We ran DFT-r2SCAN on rhombohedral Li3La3Sn2S8 (R3m, rhombohedral) and found that its E_f is -1.7 eV per atom.

When BaSrTi2O6 (R3m) is calculated with G0W0 from r²SCAN (with r²SCAN's spin-orbit coupling added), the calculated G0W0+SOC direct band gap is 4.01 eV and the calculated G₀W₀+SOC gap difference Eg(direct) − Eg(fundamental) is 0.00 eV.

We ran DFT-r2SCAN on orthorhombic MgRuB2 (Pnma, orthorhombic) and found that its root mean square Fermi velocity is 3.17 10⁵ m/s.

We ran DFT-r2SCAN on cubic FrMgF3 (Pm-3m, cubic) and found that its average volume per atom is 15 Å³/atom.

When Lu2Au2Sn (P4/mbm) is calculated with DFT-r2SCAN, the calculated bandgap is 0.0 eV.

We ran DFT-HSE06 on monoclinic RbB2F7 (Cm, monoclinic) and found that its calculated minimum direct energy gap is 10.35 eV.

We ran DFT-r2SCAN on orthorhombic Nb3B2N (Cmmm, orthorhombic) and found that its average volume per atom is 11 Å³/atom.

We ran DFT-r2SCAN on tetragonal Hf2TiPb (I4/mmm, tetragonal) and found that its net magnetization is 0.0 Bohr magnetons per atom.